| Formula | Space group | Case | experimental value | Functional | Result |
|---|---|---|---|---|---|
| Zr2PdSi2 | P4/mbm | - | - | SevenNet-0 (machine-learned potential) | E<sub>f</sub> -0.93 eV per atom |
| Co<sub>2</sub>Ge<sub>2</sub>Y | I4/mmm, tetragonal | - | - | r²SCAN | density of states within about 0.4 eV of the Fermi energy 0.602 states/eV per atom |
| Ge<sub>2</sub>Rh<sub>2</sub>U | I4/mmm, tetragonal | - | a = 4.155, c = 9.771 Å (ThCr2Si2 type, polycrystal) | PBEsol | a 4.035 Å; unit cell dimension c 10.35 Å; crystallographic density D<sub>x</sub> 11.61 g/cc; avg. NN distance r<sub>NN</sub> 2.569 Å; d<sub>min</sub>(Rh–first shell) 2.439 Å; maximum first-shell bond length around rhodium 2.439 Å |
| Hg<sub>2</sub>S<sub>2</sub>SeTe<sub>3</sub>Zn<sub>4</sub> | Cm, monoclinic | - | - | PBEsol | E<sub>f</sub> -0.38 eV per atom |
| AuV<sub>2</sub> | I4/mmm, tetragonal | - | - | PBEsol | density of states within about 0.2 eV of the Fermi energy 0.733 states/eV per atom; mean carrier speed at the Fermi energy 3.268 10⁵ m/s |
| O<sub>2</sub>S | Aea2, orthorhombic | under an applied pressure of 1.5 GPa | - | HSE12s | computed E<sub>gap</sub> 4.35 eV |
| Zr2SOH2Br2 | Pm | +3.6% shear strain between [100] and [010] | - | mTASK | median photon energy hν for optical transitions 7.100 eV |
| Al<sub>8</sub>As<sub>5</sub>PSb<sub>2</sub> | R3m, rhombohedral | +1% isotropic strain within the (11-20) plane | - | HSE06 | unit cell dimension c 80.94 Å; crystallographic density D<sub>x</sub> 3.676 g/cc; avg. NN distance r<sub>NN</sub> 2.480 Å; d<sub>min</sub>(As–first shell) 2.473 Å; maximum first-shell bond length around arsenic 2.504 Å; (11-20) out-of-plane strain -0.557 % |
| FeNi4Zn3 | P4/mmm | +2% biaxial strain in the (001) plane | - | BEEF-vdW | density of states within about 0.2 eV of the Fermi energy 0.587 states/eV per atom; spin polarisation in the vicinity of the Fermi level -45.53 %; max. atomic spin moment m<sub>s</sub> 2.834 μ_B; strain energy E<sub>s</sub> 2.673 meV/atom; mean in-plane stress (negative in compression) 1.855 GPa |
| Al<sub>2</sub>O<sub>6</sub>Te | P-31m, trigonal | -3% isotropic strain within the (11-20) plane | - | HLE16 | average electron effective mass 0.40 m_e |
| C<sub>2</sub>O<sub>4</sub>P<sub>4</sub>Se<sub>3</sub> | C2/c, monoclinic | - | - | r2SCAN+D3(BJ) | mean bond length between the P site and its 2 nearest neighbours 1.885 Å |
| Ba<sub>3</sub>GaIn<sub>2</sub>Mg<sub>3</sub> | P-62m, hexagonal | +3% isotropic strain within the (11-20) plane | - | HSE03 | computed E<sub>gap</sub> 0.00 eV |